Benchmark for SbSI (Pnma)

Density: calculated: HSE06+D3 5.59 g/cm³; optB86b-vdW 4.79 g/cm³; r2SCAN 4.88 g/cm³; r2SCAN+rVV10 4.75 g/cm³; PBE+D3(BJ) 5.395 g/cm³; PBE 4.55 g/cm³ | measured: 5.33 g/cm³ (308 K, X-ray)